{"compound": "delafossite InCuO₂", "space_group": "R3̄m", "system": "[0001]–[112̄0] shear strain: +1.12%", "method": "HSE06", "theoretical smallest direct gap [eV]": 2.647, "energy relative to the unstrained cell [meV/atom]": 0.103, "shear stress [GPa]": 0.216}
{"compound": "CoZrHf₂", "space_group": "Cmc2₁", "system": "-0.8% uniaxial deformation along [100]", "method": "PET-MAD-S 1.6 (machine-learned potential)", "volume [Å³/atom]": 19.3}